Task: estimate the r2SCAN+rVV10 result for a loss peak (mostly the O-H stretch of hydrogen-bonded OH bonded to Hf) in the infrared difference spectrum (after less before, reacting groups only, field normal to the surface, 20 cm-1 line width) of the step O-Hf(C5H5)(OH)2* + H2O → O-Hf(OH)3* + CpH (earlier: HfCp(NMe2)3 binds at O-H and loses NMe2 as HNMe2, then H2O replaces the grafted group's NMe2 with OH, releasing HNMe2 (twice)) on SiO2(101) (α-cristobalite, 4.9 single silanols/nm²) (computational cell 1.6 nm² in area) (remark: not checked against measurements; the product may have lower forms).
Answer: infrared intensity lost (per cell, as that of one line of the same height) 85 km/mol